Computed values

At the HSE06 ΔSCF on r2SCAN+rVV10 geometries level, a C atom (bonded to 2 H and 2 C; one of 2 alike) of intact adsorbed BuSH on hydroxylated monoclinic ZrO2(-111), with 4.5 bridging OH per nm² (coverage 0.75 per nm²) (remark: its lab check passed, but had no case like this; at best metastable, as a reacted form is lower; a bond of the surface opens) shows a binding energy Eb of the carbon 1s level with respect to the vacuum level of the surface without adsorbates (calibrated to one measured line) of 289.68 eV.
According to PBEsol on r2SCAN geometries, the recoil ejection of ZnCl2 from the surface of rearranged form of amorphous InGaZnO4 with OH, then modified (added HCl: 6.9 per nm²) (kick along the outward normal to the group ZnCl2 as a whole, which has 2 Zn-Cl bonds to the surface and whose Zn lies 2.13 Å below the highest atom, 1.16 nm² cell at 0 K) (remark: not checked against measurements; a learned potential made the glass) has a frozen-geometry removal energy E_rem of neutral ZnCl2 of 3.12 eV.
According to HSE06, the S_{Si}–In_{Si} complex in Si (net spin 0 μB at charge +1 and 1 μB at charge 0) has an ε(+/0) − Ev of 0.95 eV and an Ec − ε(+/0) of 0.18 eV.
According to HSE06 ΔSCF on r2SCAN+rVV10 geometries, an N atom (bonded to 2 H and C, and to In of the surface; donating an H bond to O) of intact adsorbed aniline on clean bixbyite In2O3(111) surface (coverage 0.56 per nm²) (remark: not checked against measurements) has a N 1s core-level shift (CLS) referenced to N bonded to 2 H and C in a free aniline molecule of 0.17 eV.
According to HSE06 on r2SCAN geometries, an O atom (bonded to 2 Ga and 1 Zn at 1.85 to 1.95 Å) in amorphous 1:2:1 indium-gallium-zinc oxide (defect-free, quenched sample 5) (remark: such values missed their lab check; a learned potential made the glass) has a NQCC C_Q for ¹⁷O of 5.51 MHz.
According to HSE06, Si on Hf's site next to Ti on Hf's site in HfO2 [Pca21] (charge -3, spin 3/2, about C1 symmetry, nucleus: O with 1 Si at 1.68 Å and 2 Hf at 2.17 to 2.22 Å, 3.65 Å from the atom with the most spin) (remark: a state with opposed spins is lower; the ground state is unsure; the electron may be partly the host's own) has a principal component of A(¹⁷O) with the smallest absolute value of -19.4 MHz, an oxygen-17 hyperfine interaction tensor eigenvalue with the middle absolute value of -20.1 MHz, a largest-magnitude principal value of the ¹⁷O hyperfine tensor of -30.0 MHz and a core contribution to the ¹⁷O Fermi contact term of 2.41 MHz.
According to optB88-vdW//rev-vdW-DF2, the elementary step (CH3)3CNH2* → CH3C(CH2)(CH3)NH2* + H* on CH2CHCHCH2-covered Ru(0001) with 2.0 preadsorbed CH2CHCHCH2 per nm² (1.02 nm² cell) (remark: the same calculation in rev-vdW-DF2 missed its lab check on clean surfaces' barriers) has a forward activation barrier from the adsorbed reactant of 0.93 eV and a transition-state energy relative to that on the clean surface, both referenced to the gas phase of 0.50 eV.
According to r2SCAN+rVV10//rev-vdW-DF2, the reaction RhCl3* → RhCl2* + Cl* on Rh(111) precovered with 9.9 Si per nm² (1.01 nm² cell) (remark: the same calculation in rev-vdW-DF2 missed its lab check on clean surfaces' barriers; a bond is so stretched that an adsorbate may be little more than its pieces; it may split as it lands; the slab's lower magnetic state isn't used) has a forward activation barrier from the adsorbed reactant of 0.28 eV.
At the r2SCAN+rVV10 level, the reaction Ti-O + NH3 → Ti-NH2 + H-O of one molecule with one Ti-O bond in TiSi2O6 with an amorphous structure (at one 2.18 Å bond picked for a low product, with the attacked Ti bonded to 6 O, and the leaving O to 3 Ti at angles of 92° and 98° to the bond, at the transition state) (remark: a learned potential made the glass; other bonds change too) shows a ν_imag (rest of the glass frozen) of 1049 cm⁻¹, a distance of the departing oxygen atom from the attacked titanium atom of 3.43 angstrom, a distance of the molecule's nitrogen atom from the attacked titanium atom of 2.16 angstrom, a distance between the attacking molecule's nitrogen and the transferring hydrogen of 1.36 angstrom and a leaving O–transferred H separation of 1.18 angstrom.
At the r2SCAN+rVV10 level, the reaction GaEt3 → GaEt2* + Et* (dissociative adsorption) on bare α-Al2O3(0001) (1.37 nm² cell) (remark: charges from the smooth valence density) shows a combined Bader charge of the gas-phase-derived atoms in the adsorbed product state of -0.11 e.
At the HISS level, the v_{Ge}–In_{Ge} complex in Ge (net spin 1 μB at charge 0 and 0 μB at charge -1) (remark: it has rearranged away from the named sites; the spin is unsure; this method missed its lab check) shows an ε(0/-) − Ev of 0.26 eV and an Ec − ε(0/-) of 0.80 eV.
At the detailed balance with unit sticking on r2SCAN+rVV10//rev-vdW-DF2 level, CH3Br adsorbed on silicon-terminated ZrSi2(021) (lattice axes c < a < b) (remark: the same calculation in rev-vdW-DF2 missed its lab check on binding energies) shows a log₁₀ of the desorption rate coefficient in s⁻¹ at 200 °C of 9.6, a log₁₀ of the desorption rate coefficient in s⁻¹ at 300 °C of 10.5 and a log₁₀ of the desorption rate coefficient in s⁻¹ at 400 °C of 11.1.